Computed values

Calculations on PdBe2 (Fd-3m) with DFT-PBEsol yield a bulk modulus B of 175 GPa.
With r2SCAN+rVV10, we obtain for CrPdSe3 (Pm, #6) a V/N of 20 Å3/atom.
With DFT-r2SCAN, we obtain for IrY2O5 (R-3m, #166) a formation energy from the elements of -2.5 eV per atom.
Calculations on α-germanium monoselenide (Pnma, #62) with optB86b-vdW yield a formation energy from the elements of -0.2 eV per atom. Experimentally, it has a formation enthalpy of -50.3 kJ/mol (298.15 K, fluorine combustion calorimetry).